{"compound": "initially adsorbate-free Al(110) slab with O added at an areal density of 4.4 nm⁻²", "system": "recoil ejection of O from the surface, single recoil event of 10.63 eV, outermost O knocked outward at 0° to the surface normal, 2 O-Al bonds to the substrate, 0.90 nm² supercell at 0 K", "method": "r2SCAN molecular dynamics", "site-projected magnetic moment of the O (atomic spheres) at 62.41 fs [μB]": 1.25, "site-projected magnetic moment of the O (atomic spheres) at 79.08 fs [μB]": 1.29, "site-projected magnetic moment of the O (atomic spheres) at 100.08 fs [μB]": 1.33}